Within PBE+D3, the (1 0 0) facet of LiCuO [I4/mmm, no. 139] (d_slab = 8.5 Å) is found to have a work function of 5.4 eV.